Calculated properties

Compound; Space group; System; Method; Remark; Result
Sc2SrO4; No. 63; Pb substituting for Sc (PbSc), substitution level 1/12; AM05; doubtful: the moment doesn't fit the electron count, so bands are partly filled on this k-mesh; "M_tot per cell 0.778 μB; largest on-site spin moment 0.189 μB"
SnZnCu2S4; No. 121; Pd substituting for Zn (PdZn), substitution level 1/4; r2SCAN+rVV10; doubtful: the moment doesn't fit the electron count, so bands are partly filled on this k-mesh; "M_tot per cell 0.594 μB; largest on-site spin moment 0.189 μB"
Zn2CdS3; No. 186; Au substituting for Zn (AuZn) (site 2 of 2), substitution level 1/16; LDA; doubtful; "M_tot per cell 0.413 μB; largest on-site spin moment 0.099 μB"
BiMnS2Cl; No. 62; neutral S-on-Bi antisite defect (SBi), 40-atom host supercell; N12; not the ground state; "M_tot per cell 37 μB; largest on-site spin moment 4.316 μB"
TiHf2S5Se; -; neutral S vacancy defect (VS) (site 3 of 5) in a sheet, 27-atom host supercell; PBEsol; doubtful: the moment doesn't fit the electron count, so bands are partly filled on this k-mesh; "M_tot per cell 1 μB; largest on-site spin moment 0.222 μB"
Zn2Hg3MgS6; No. 8; As substituting for S (AsS) (next to 2 Hg and 2 Zn), substitution level 1/18; PBEsol; doubtful; "M_tot per cell 0.249 μB; largest on-site spin moment 0.042 μB"
CsH4AlO2F4; No. 15; neutral H vacancy defect (VH) (site 2 of 2), 24-atom host supercell; r2SCAN; -; M_tot per cell 1 μB
MgCd3S4; P3m1; Cu substituting for Mg, 1 in 4; mBEEF; -; "M_tot per cell 1 μB; largest on-site spin moment 0.500 μB"
CsB2TaO6; No. 31; Re substituting for Ta (ReTa), substitution level 1/4; PBEsol; -; "M_tot per cell 2 μB; largest on-site spin moment 0.911 μB"
NiPd9Fe2; No. 123; neutral Ni vacancy defect (VNi), 48-atom host supercell; PBEsol; doubtful; M_tot per cell 39.01 μB
Al3Ga3InN7; No. 160; neutral Ga vacancy defect (VGa) (site 1 of 3), 42-atom host supercell; N12; doubtful: the moment doesn't fit the electron count, so bands are partly filled on this k-mesh; "M_tot per cell 2.861 μB; largest on-site spin moment 0.543 μB"
AlWO4; No. 12; Re substituting for Al (ReAl), substitution level 1/8; PBEsol+SOC; doubtful: the moment doesn't fit the electron count, so bands are partly filled on this k-mesh; "M_tot per cell 2.245 μB; largest on-site spin moment 1.766 μB; largest orbital moment magnitude on any atom 0.008 μB"
AcBeGeH; No. 156; neutral H vacancy defect (VH), 36-atom host supercell; TASK; -; "M_tot per cell 1.008 μB; largest on-site spin moment 0.083 μB"
AlBiF6; No. 148; neutral Bi vacancy defect (VBi), 32-atom host supercell; r2SCAN+D3(BJ)-ATM; -; "M_tot per cell 3 μB; largest on-site spin moment 0.143 μB"
Ca3VN3; Cmcm; Pb substituting for V, 1 in 4; r2SCAN; -; "M_tot per cell 1 μB; largest on-site spin moment 0.388 μB"
orthorhombic CuGeO3; -; Pt substituting for Ge (PtGe), substitution level 1/8; mBEEF; "not the ground state; doubtful: the moment doesn't fit the electron count, so bands are partly filled on this k-mesh"; "M_tot per cell 4.395 μB; largest on-site spin moment 0.686 μB"
Sc3In2Al3N8; R3m; Cd substituting for In (site 2 of 2), 25% Cd; PBEsol; doubtful; "M_tot per cell 0.421 μB; largest on-site spin moment 0.304 μB"
Mg2PN3; No. 36; Cd substituting for P (CdP), 25% Cd-doped; PBEsol; -; "M_tot per cell 3 μB; largest on-site spin moment 0.640 μB"
Na3InP2O8; C2/m; neutral Na vacancy (6-fold site), 42-atom cell; r2SCAN; -; "M_tot per cell 0.989 μB; largest on-site spin moment 0.082 μB"
GaMnGe; No. 129; Pb substituting for Ga (PbGa), substitution level 1/8; r2SCAN; doubtful; M_tot per cell 26.13 μB
SnNa2Br4; No. 65; Tl substituting for Sn (TlSn), substitution level 1/4; SCAN+rVV10; -; "M_tot per cell 1 μB; largest on-site spin moment 0.290 μB"
Cs2As3; No. 69; Pb substituting for As (PbAs) (site 2 of 2), substitution level 1/18; r2SCAN+rVV10; -; "M_tot per cell 1 μB; largest on-site spin moment 0.131 μB"
NaBC; No. 187; Ge substituting for B (GeB), substitution level 1/12; r2SCAN; doubtful; "M_tot per cell 0.185 μB; largest on-site spin moment 0.009 μB"
scheelite-type VLuO4; -; Sr substituting for Lu (Sr_Lu), substitution level 1/4; PBEsol; -; "M_tot per cell 0.978 μB; largest on-site spin moment 0.107 μB"
HfZrO4; I41/a; neutral Zr vacancy, 24-atom cell; r2SCAN; -; "M_tot per cell 3.999 μB; largest on-site spin moment 0.670 μB"
AlB5N6; No. 156; Si substituting for B (SiB) (site 3 of 5), 20% Si-doped; WC; doubtful; "M_tot per cell 0.091 μB; largest on-site spin moment 0.013 μB"
InK6Te4Cl; No. 186; Bi substituting for Te (BiTe) (4-fold site), substitution level 1/16; PBEsol; -; "M_tot per cell 1 μB; largest on-site spin moment 0.331 μB"
Ga8RuU2; No. 123; In substituting for Ga (InGa) (site 2 of 3), 6.25% In-doped; r2SCAN; "not the ground state; doubtful"; M_tot per cell 9.436 μB
orthorhombic SiS2; -; Bi substituting for S (BiS), substitution level 1/32; r2SCAN+D4; -; "M_tot per cell 1 μB; largest on-site spin moment 0.554 μB"
RbO4Br; No. 62; neutral Br vacancy defect (VBr), 48-atom host supercell; PBEsol; -; "M_tot per cell 3 μB; largest on-site spin moment 0.530 μB"
chalcopyrite InCuS2; No. 122; W substituting for In (WIn), substitution level 1/10; HLE16; -; "M_tot per cell 1 μB; largest on-site spin moment 0.956 μB"
MnRbO2; No. 2; neutral Rb vacancy defect (VRb) (7-fold site), 24-atom host supercell; r2SCAN; not the ground state; "M_tot per cell 23 μB; largest on-site spin moment 3.356 μB"